NdIBr$_{2}$ (C2/m)
functional: r2SCAN+rVV10 shifted to the HSE06 gap
remark: 4f levels left out
direct optical absorption onset E$_{onset}$ at 1 μm⁻¹: 4.28 eV
computed energy difference ΔE (absorption onset minus band gap): 0.32 eV
direct optical absorption onset E$_{onset}$ at 10 μm⁻¹: 4.43 eV
direct-transition absorption coefficient α(589 nm): 0.00 per μm
ideal solar cell efficiency η (thickness L = 0.5 μm, direct absorption): 0.0 %

Ba4HfS6 (R-3c)
functional: r2SCAN+rVV10 shifted to the HSE06 gap
direct optical absorption onset E$_{onset}$ at 1 μm⁻¹: 3.10 eV
computed energy difference ΔE (absorption onset minus band gap): 0.09 eV
direct optical absorption onset E$_{onset}$ at 10 μm⁻¹: 3.29 eV
direct-transition absorption coefficient α(589 nm): 0.00 per μm
ideal solar cell efficiency η (thickness L = 0.5 μm, direct absorption): 3.3 %

MgPo(BO$_{3}$)$_{2}$ (R$\bar{3}$)
functional: r2SCAN shifted to the HSE06 gap + spin-orbit coupling
direct optical absorption onset E$_{onset}$ at 1 μm⁻¹: 3.99 eV
computed energy difference ΔE (absorption onset minus band gap): 0.13 eV
direct optical absorption onset E$_{onset}$ at 10 μm⁻¹: 3.99 eV
direct-transition absorption coefficient α(589 nm): 0.00 per μm
ideal solar cell efficiency η (thickness L = 0.5 μm, direct absorption): 0.0 %

Ba(NH3)2Br2 (R-3m)
functional: r2SCAN+rVV10 shifted to the HSE06 gap
direct optical absorption onset E$_{onset}$ at 1 μm⁻¹: 5.68 eV
computed energy difference ΔE (absorption onset minus band gap): 0.08 eV
direct optical absorption onset E$_{onset}$ at 10 μm⁻¹: 6.41 eV
direct-transition absorption coefficient α(589 nm): 0.00 per μm
ideal solar cell efficiency η (thickness L = 0.5 μm, direct absorption): 0.0 %

C$_{4}$H$_{8}$CuN$_{2}$O$_{4}$ (P2$_{1}$/c)
functional: r2SCAN+rVV10 shifted to the HSE06 gap
direct optical absorption onset E$_{onset}$ at 1 μm⁻¹: 4.16 eV
computed energy difference ΔE (absorption onset minus band gap): 0.12 eV
direct optical absorption onset E$_{onset}$ at 10 μm⁻¹: 5.51 eV
direct-transition absorption coefficient α(589 nm): 0.00 per μm
ideal solar cell efficiency η (thickness L = 0.5 μm, direct absorption): 0.0 %

GdIrBr6 (C2)
functional: r2SCAN+rVV10 shifted to the HSE06 gap
direct optical absorption onset E$_{onset}$ at 1 μm⁻¹: 3.35 eV
computed energy difference ΔE (absorption onset minus band gap): 0.30 eV
direct optical absorption onset E$_{onset}$ at 10 μm⁻¹: 3.52 eV
direct-transition absorption coefficient α(589 nm): 0.00 per μm
ideal solar cell efficiency η (thickness L = 0.5 μm, direct absorption): 1.9 %

Fr$_{2}$OsO$_{2}$F$_{4}$ (C2/m)
functional: r2SCAN shifted to the HSE06 gap
direct optical absorption onset E$_{onset}$ at 1 μm⁻¹: 3.33 eV
computed energy difference ΔE (absorption onset minus band gap): 0.17 eV
direct optical absorption onset E$_{onset}$ at 10 μm⁻¹: 5.66 eV
direct-transition absorption coefficient α(589 nm): 0.00 per μm
ideal solar cell efficiency η (thickness L = 0.5 μm, direct absorption): 1.0 %

KNa2MgH5 (Immm)
functional: r2SCAN shifted to the HSE06 gap
direct optical absorption onset E$_{onset}$ at 1 μm⁻¹: 5.07 eV
computed energy difference ΔE (absorption onset minus band gap): 1.14 eV
direct optical absorption onset E$_{onset}$ at 10 μm⁻¹: 5.41 eV
direct-transition absorption coefficient α(589 nm): 0.00 per μm
ideal solar cell efficiency η (thickness L = 0.5 μm, direct absorption): 0.0 %

Na3TeO3F3 (R3)
functional: r2SCAN shifted to the HSE06 gap
direct optical absorption onset E$_{onset}$ at 1 μm⁻¹: 4.63 eV
computed energy difference ΔE (absorption onset minus band gap): 0.07 eV
direct optical absorption onset E$_{onset}$ at 10 μm⁻¹: 5.42 eV
direct-transition absorption coefficient α(589 nm): 0.00 per μm
ideal solar cell efficiency η (thickness L = 0.5 μm, direct absorption): 0.0 %

stannous fluoride (SnF$_{2}$) (P4$_{2}$/mnm)
functional: r2SCAN shifted to the HSE06 gap
direct optical absorption onset E$_{onset}$ at 1 μm⁻¹: 3.75 eV
computed energy difference ΔE (absorption onset minus band gap): 0.24 eV
direct optical absorption onset E$_{onset}$ at 10 μm⁻¹: 4.16 eV
direct-transition absorption coefficient α(589 nm): 0.00 per μm
ideal solar cell efficiency η (thickness L = 0.5 μm, direct absorption): 0.3 %

C$_{9}$H$_{11}$N$_{3}$O$_{2}$ (Cc)
functional: r2SCAN+rVV10 shifted to the HSE06 gap
direct optical absorption onset E$_{onset}$ at 1 μm⁻¹: 3.89 eV
computed energy difference ΔE (absorption onset minus band gap): 0.05 eV
direct optical absorption onset E$_{onset}$ at 10 μm⁻¹: 3.89 eV
direct-transition absorption coefficient α(589 nm): 0.00 per μm
ideal solar cell efficiency η (thickness L = 0.5 μm, direct absorption): 0.1 %

Ni(NO3)2·4H2O (P-1)
functional: r2SCAN+U+rVV10 shifted to the HSE06 gap
direct optical absorption onset E$_{onset}$ at 1 μm⁻¹: 5.64 eV
computed energy difference ΔE (absorption onset minus band gap): 0.46 eV
direct optical absorption onset E$_{onset}$ at 10 μm⁻¹: 6.31 eV
direct-transition absorption coefficient α(589 nm): 0.00 per μm
ideal solar cell efficiency η (thickness L = 0.5 μm, direct absorption): 0.0 %

GaRhF$_{6}$ (R$\bar{3}$)
functional: r2SCAN shifted to the HSE06 gap
direct optical absorption onset E$_{onset}$ at 1 μm⁻¹: 4.28 eV
computed energy difference ΔE (absorption onset minus band gap): 0.19 eV
direct optical absorption onset E$_{onset}$ at 10 μm⁻¹: 4.47 eV
direct-transition absorption coefficient α(589 nm): 0.00 per μm
ideal solar cell efficiency η (thickness L = 0.5 μm, direct absorption): 0.0 %

CsPO$_{2}$S (P2$_{1}$/c)
functional: r2SCAN shifted to the HSE06 gap
direct optical absorption onset E$_{onset}$ at 1 μm⁻¹: 5.90 eV
computed energy difference ΔE (absorption onset minus band gap): 0.32 eV
direct optical absorption onset E$_{onset}$ at 10 μm⁻¹: 6.28 eV
direct-transition absorption coefficient α(589 nm): 0.00 per μm
ideal solar cell efficiency η (thickness L = 0.5 μm, direct absorption): 0.0 %

MgAl$_{2}$I$_{8}$ (C2/m)
functional: r2SCAN+rVV10 shifted to the HSE06 gap
direct optical absorption onset E$_{onset}$ at 1 μm⁻¹: 3.99 eV
computed energy difference ΔE (absorption onset minus band gap): 0.24 eV
direct optical absorption onset E$_{onset}$ at 10 μm⁻¹: 4.80 eV
direct-transition absorption coefficient α(589 nm): 0.00 per μm
ideal solar cell efficiency η (thickness L = 0.5 μm, direct absorption): 0.1 %

Be$_{2}$PH (Pm)
functional: r2SCAN shifted to the HSE06 gap
direct optical absorption onset E$_{onset}$ at 1 μm⁻¹: 3.76 eV
computed energy difference ΔE (absorption onset minus band gap): 0.70 eV
direct optical absorption onset E$_{onset}$ at 10 μm⁻¹: 4.32 eV
direct-transition absorption coefficient α(589 nm): 0.00 per μm
ideal solar cell efficiency η (thickness L = 0.5 μm, direct absorption): 1.0 %